{"formula": "Ruddlesden-Popper rubidium tetrachlorocadmate", "case": "electrons", "xc": "r2SCAN + SOC", "absolute Seebeck coefficient S(T = 600 K) at doping level N = 1e+18 cm⁻³ [μV/K]": -514, "absolute Seebeck coefficient S(T = 600 K) at doping level N = 1e+19 cm⁻³ [μV/K]": -318, "absolute Seebeck coefficient S(T = 600 K) at doping level N = 1e+20 cm⁻³ [μV/K]": -146}
{"formula": "alpha-cuprous aluminum tetrachloride", "case": "electrons", "xc": "r2SCAN + SOC", "absolute Seebeck coefficient S(T = 600 K) at doping level N = 1e+18 cm⁻³ [μV/K]": -472, "absolute Seebeck coefficient S(T = 600 K) at doping level N = 1e+19 cm⁻³ [μV/K]": -277, "absolute Seebeck coefficient S(T = 600 K) at doping level N = 1e+20 cm⁻³ [μV/K]": -109}
{"formula": "sillenite Bi12TiO20", "case": "electrons", "xc": "HSE06 + SOC", "absolute Seebeck coefficient S(T = 600 K) at doping level N = 1e+18 cm⁻³ [μV/K]": -631, "absolute Seebeck coefficient S(T = 600 K) at doping level N = 1e+19 cm⁻³ [μV/K]": -433, "absolute Seebeck coefficient S(T = 600 K) at doping level N = 1e+20 cm⁻³ [μV/K]": -241, "absolute Seebeck coefficient S(T = 600 K) at doping level N = 1e+21 cm⁻³ [μV/K]": -77}
{"formula": "SrMg2Ga2N4", "sg": "Cm", "case": "holes", "xc": "r2SCAN + SOC", "absolute Seebeck coefficient S(T = 600 K) at doping level N = 1e+18 cm⁻³ [μV/K]": 812, "absolute Seebeck coefficient S(T = 600 K) at doping level N = 1e+19 cm⁻³ [μV/K]": 614, "absolute Seebeck coefficient S(T = 600 K) at doping level N = 1e+20 cm⁻³ [μV/K]": 416, "absolute Seebeck coefficient S(T = 600 K) at doping level N = 1e+21 cm⁻³ [μV/K]": 224}
{"formula": "O12 S3 Ti1 Zn1", "sg": "R3c, no. 161", "case": "electrons", "xc": "HSE06 + SOC", "absolute Seebeck coefficient S(T = 600 K) at doping level N = 1e+18 cm⁻³ [μV/K]": -777, "absolute Seebeck coefficient S(T = 600 K) at doping level N = 1e+19 cm⁻³ [μV/K]": -579, "absolute Seebeck coefficient S(T = 600 K) at doping level N = 1e+20 cm⁻³ [μV/K]": -380, "absolute Seebeck coefficient S(T = 600 K) at doping level N = 1e+21 cm⁻³ [μV/K]": -180}
{"formula": "F2 La2 O7 Ta2", "sg": "C2/m, no. 12", "case": "holes", "xc": "HSE06 + SOC", "absolute Seebeck coefficient S(T = 600 K) at doping level N = 1e+18 cm⁻³ [μV/K]": 734, "absolute Seebeck coefficient S(T = 600 K) at doping level N = 1e+19 cm⁻³ [μV/K]": 536, "absolute Seebeck coefficient S(T = 600 K) at doping level N = 1e+20 cm⁻³ [μV/K]": 337, "absolute Seebeck coefficient S(T = 600 K) at doping level N = 1e+21 cm⁻³ [μV/K]": 138}
{"formula": "Bi2 O5 Sr2", "sg": "Pnma, no. 62", "case": "electrons", "xc": "r2SCAN + SOC", "absolute Seebeck coefficient S(T = 600 K) at doping level N = 1e+18 cm⁻³ [μV/K]": -680, "absolute Seebeck coefficient S(T = 600 K) at doping level N = 1e+19 cm⁻³ [μV/K]": -482, "absolute Seebeck coefficient S(T = 600 K) at doping level N = 1e+20 cm⁻³ [μV/K]": -286, "absolute Seebeck coefficient S(T = 600 K) at doping level N = 1e+21 cm⁻³ [μV/K]": -103}
{"formula": "Al1 Co1 Mn1 Ta1", "sg": "F-43m, no. 216", "case": "electrons", "xc": "r2SCAN + SOC", "remark": "The undoped crystal's own electrons and holes change the coefficient by 10 μV/K or more up to 10¹⁹ per cm³ at 600 K and up to 10²⁰ at 900 K, and the second set's often at heavier doping and lower temperature too. Those values, of which some even have their sign reversed, hang on the gap, and on giving electrons and holes the same relaxation time. HSE06 gives these bands a gap of 1.33 eV", "absolute Seebeck coefficient S(T = 600 K) at doping level N = 1e+18 cm⁻³ [μV/K]": 53, "absolute Seebeck coefficient S(T = 600 K) at doping level N = 1e+19 cm⁻³ [μV/K]": -300, "absolute Seebeck coefficient S(T = 600 K) at doping level N = 1e+20 cm⁻³ [μV/K]": -426, "absolute Seebeck coefficient S(T = 600 K) at doping level N = 1e+21 cm⁻³ [μV/K]": -248}
{"formula": "Bi3 Sr2", "sg": "Pnna, no. 52", "case": "electrons", "xc": "r2SCAN + SOC", "remark": "The undoped crystal's own electrons and holes change the coefficient by 10 μV/K or more up to 10²¹ per cm³ at 300 K, up to 10²¹ at 600 K and up to 10²¹ at 900 K, and the second set's often at heavier doping and lower temperature too. Those values hang on the overlap, and on giving electrons and holes the same relaxation time. r2SCAN can close a real gap. HSE06 gives these bands no gap", "absolute Seebeck coefficient S(T = 600 K) at doping level N = 1e+18 cm⁻³ [μV/K]": -14, "absolute Seebeck coefficient S(T = 600 K) at doping level N = 1e+19 cm⁻³ [μV/K]": -14, "absolute Seebeck coefficient S(T = 600 K) at doping level N = 1e+20 cm⁻³ [μV/K]": -14, "absolute Seebeck coefficient S(T = 600 K) at doping level N = 1e+21 cm⁻³ [μV/K]": -11}
{"formula": "ordered Cd0.5Zn0.5Se", "sg": "R3m, no. 160", "case": "holes", "xc": "r2SCAN + SOC", "absolute Seebeck coefficient S(T = 600 K) at doping level N = 1e+18 cm⁻³ [μV/K]": 582, "absolute Seebeck coefficient S(T = 600 K) at doping level N = 1e+19 cm⁻³ [μV/K]": 387, "absolute Seebeck coefficient S(T = 600 K) at doping level N = 1e+20 cm⁻³ [μV/K]": 215, "absolute Seebeck coefficient S(T = 600 K) at doping level N = 1e+21 cm⁻³ [μV/K]": 88}
{"formula": "Cd2 Mg1 O3", "sg": "P-3m1, no. 164", "case": "holes", "xc": "r2SCAN + SOC", "remark": "The undoped crystal's own electrons and holes change the coefficient by 10 μV/K or more up to 10¹⁸ per cm³ at 900 K, and the second set's often at heavier doping and lower temperature too. Those values hang on the gap, and on giving electrons and holes the same relaxation time. r2SCAN usually makes a gap too narrow. HSE06 gives these bands a gap of 2.08 eV", "absolute Seebeck coefficient S(T = 600 K) at doping level N = 1e+18 cm⁻³ [μV/K]": 854, "absolute Seebeck coefficient S(T = 600 K) at doping level N = 1e+19 cm⁻³ [μV/K]": 656, "absolute Seebeck coefficient S(T = 600 K) at doping level N = 1e+20 cm⁻³ [μV/K]": 457, "absolute Seebeck coefficient S(T = 600 K) at doping level N = 1e+21 cm⁻³ [μV/K]": 260}
{"formula": "Sr(BF4)2 (strontium tetrafluoroborate)", "sg": "P-3m1, no. 164", "case": "holes", "xc": "HSE06 + SOC", "remark": "The holes are so heavy that they may hop rather than move in bands, which the calculation assumes", "absolute Seebeck coefficient S(T = 600 K) at doping level N = 1e+18 cm⁻³ [μV/K]": 879, "absolute Seebeck coefficient S(T = 600 K) at doping level N = 1e+19 cm⁻³ [μV/K]": 681, "absolute Seebeck coefficient S(T = 600 K) at doping level N = 1e+20 cm⁻³ [μV/K]": 483, "absolute Seebeck coefficient S(T = 600 K) at doping level N = 1e+21 cm⁻³ [μV/K]": 286}
{"formula": "Hg1 Se3 Zn2", "sg": "Cc, no. 9", "case": "electrons", "xc": "HSE06 + SOC", "absolute Seebeck coefficient S(T = 600 K) at doping level N = 1e+18 cm⁻³ [μV/K]": -298, "absolute Seebeck coefficient S(T = 600 K) at doping level N = 1e+19 cm⁻³ [μV/K]": -127}
{"formula": "TaPtAl", "sg": "F-43m", "case": "electrons", "xc": "r2SCAN + SOC", "remark": "The undoped crystal's own electrons and holes change the coefficient by 10 μV/K or more up to 10¹⁹ per cm³ at 900 K, and the second set's often at heavier doping and lower temperature too. Those values hang on the gap, and on giving electrons and holes the same relaxation time. HSE06 gives these bands a gap of 1.12 eV", "absolute Seebeck coefficient S(T = 600 K) at doping level N = 1e+18 cm⁻³ [μV/K]": -505, "absolute Seebeck coefficient S(T = 600 K) at doping level N = 1e+19 cm⁻³ [μV/K]": -316, "absolute Seebeck coefficient S(T = 600 K) at doping level N = 1e+20 cm⁻³ [μV/K]": -142, "absolute Seebeck coefficient S(T = 600 K) at doping level N = 1e+21 cm⁻³ [μV/K]": -46}
{"formula": "F2 K1 N1 O1", "sg": "Pnma, no. 62", "case": "electrons", "xc": "HSE06 + SOC", "remark": "The electrons are so heavy that they may hop rather than move in bands, which the calculation assumes", "absolute Seebeck coefficient S(T = 600 K) at doping level N = 1e+18 cm⁻³ [μV/K]": -809, "absolute Seebeck coefficient S(T = 600 K) at doping level N = 1e+19 cm⁻³ [μV/K]": -611, "absolute Seebeck coefficient S(T = 600 K) at doping level N = 1e+20 cm⁻³ [μV/K]": -412, "absolute Seebeck coefficient S(T = 600 K) at doping level N = 1e+21 cm⁻³ [μV/K]": -214}
{"formula": "rhombohedral barium titanate", "sg": "R3m, no. 160", "case": "holes", "xc": "r2SCAN + SOC", "absolute Seebeck coefficient S(T = 600 K) at doping level N = 1e+18 cm⁻³ [μV/K]": 820, "absolute Seebeck coefficient S(T = 600 K) at doping level N = 1e+19 cm⁻³ [μV/K]": 621, "absolute Seebeck coefficient S(T = 600 K) at doping level N = 1e+20 cm⁻³ [μV/K]": 423, "absolute Seebeck coefficient S(T = 600 K) at doping level N = 1e+21 cm⁻³ [μV/K]": 227}
{"formula": "β-germanium disulfide", "sg": "P21/c, no. 14", "case": "electrons", "xc": "r2SCAN + SOC", "absolute Seebeck coefficient S(T = 600 K) at doping level N = 1e+18 cm⁻³ [μV/K]": -614, "absolute Seebeck coefficient S(T = 600 K) at doping level N = 1e+19 cm⁻³ [μV/K]": -415, "absolute Seebeck coefficient S(T = 600 K) at doping level N = 1e+20 cm⁻³ [μV/K]": -218, "absolute Seebeck coefficient S(T = 600 K) at doping level N = 1e+21 cm⁻³ [μV/K]": -47}
{"formula": "O8 Sr1 Ti1 V2", "sg": "C2/m, no. 12", "case": "electrons", "xc": "r2SCAN + SOC", "absolute Seebeck coefficient S(T = 600 K) at doping level N = 1e+18 cm⁻³ [μV/K]": -643, "absolute Seebeck coefficient S(T = 600 K) at doping level N = 1e+19 cm⁻³ [μV/K]": -445, "absolute Seebeck coefficient S(T = 600 K) at doping level N = 1e+20 cm⁻³ [μV/K]": -249, "absolute Seebeck coefficient S(T = 600 K) at doping level N = 1e+21 cm⁻³ [μV/K]": -74}
{"formula": "Hg4TeSe2S", "sg": "I-42m", "case": "holes", "xc": "r2SCAN + SOC", "remark": "The undoped crystal's own electrons and holes change the coefficient by 10 μV/K or more up to 10¹⁹ per cm³ at 300 K, up to 10²⁰ at 600 K and up to 10²⁰ at 900 K, and the second set's often at heavier doping and lower temperature too. Those values, of which some even have their sign reversed, hang on the gap, and on giving electrons and holes the same relaxation time. r2SCAN usually makes a gap too narrow. HSE06 gives these bands a gap of 0.03 eV", "absolute Seebeck coefficient S(T = 600 K) at doping level N = 1e+18 cm⁻³ [μV/K]": -49, "absolute Seebeck coefficient S(T = 600 K) at doping level N = 1e+19 cm⁻³ [μV/K]": 3, "absolute Seebeck coefficient S(T = 600 K) at doping level N = 1e+20 cm⁻³ [μV/K]": 174, "absolute Seebeck coefficient S(T = 600 K) at doping level N = 1e+21 cm⁻³ [μV/K]": 87}
{"formula": "La2Mo2O9 (LAMOX)", "sg": "P1, no. 1", "case": "electrons", "xc": "r2SCAN + SOC", "remark": "The electrons are so heavy that they may hop rather than move in bands, which the calculation assumes", "absolute Seebeck coefficient S(T = 600 K) at doping level N = 1e+18 cm⁻³ [μV/K]": -769, "absolute Seebeck coefficient S(T = 600 K) at doping level N = 1e+19 cm⁻³ [μV/K]": -571, "absolute Seebeck coefficient S(T = 600 K) at doping level N = 1e+20 cm⁻³ [μV/K]": -372, "absolute Seebeck coefficient S(T = 600 K) at doping level N = 1e+21 cm⁻³ [μV/K]": -173}
{"formula": "Ca1 H6 Ir1 Na1", "sg": "F-43m, no. 216", "case": "electrons", "xc": "r2SCAN + SOC", "absolute Seebeck coefficient S(T = 600 K) at doping level N = 1e+18 cm⁻³ [μV/K]": -599, "absolute Seebeck coefficient S(T = 600 K) at doping level N = 1e+19 cm⁻³ [μV/K]": -401, "absolute Seebeck coefficient S(T = 600 K) at doping level N = 1e+20 cm⁻³ [μV/K]": -211, "absolute Seebeck coefficient S(T = 600 K) at doping level N = 1e+21 cm⁻³ [μV/K]": -68}
{"formula": "AgPdO2", "sg": "P2/m", "case": "electrons", "xc": "HSE06 + SOC", "absolute Seebeck coefficient S(T = 600 K) at doping level N = 1e+18 cm⁻³ [μV/K]": -628, "absolute Seebeck coefficient S(T = 600 K) at doping level N = 1e+19 cm⁻³ [μV/K]": -430, "absolute Seebeck coefficient S(T = 600 K) at doping level N = 1e+20 cm⁻³ [μV/K]": -235, "absolute Seebeck coefficient S(T = 600 K) at doping level N = 1e+21 cm⁻³ [μV/K]": -81}
{"formula": "K2CdCr2O8·2H2O", "sg": "P-1", "case": "holes", "xc": "HSE06 + SOC", "absolute Seebeck coefficient S(T = 600 K) at doping level N = 1e+18 cm⁻³ [μV/K]": 719, "absolute Seebeck coefficient S(T = 600 K) at doping level N = 1e+19 cm⁻³ [μV/K]": 520, "absolute Seebeck coefficient S(T = 600 K) at doping level N = 1e+20 cm⁻³ [μV/K]": 324, "absolute Seebeck coefficient S(T = 600 K) at doping level N = 1e+21 cm⁻³ [μV/K]": 138}
{"formula": "Ag2 La2 O2 S1 Se1", "sg": "P4mm, no. 99", "case": "electrons", "xc": "r2SCAN + SOC", "absolute Seebeck coefficient S(T = 600 K) at doping level N = 1e+18 cm⁻³ [μV/K]": -451, "absolute Seebeck coefficient S(T = 600 K) at doping level N = 1e+19 cm⁻³ [μV/K]": -258, "absolute Seebeck coefficient S(T = 600 K) at doping level N = 1e+20 cm⁻³ [μV/K]": -99}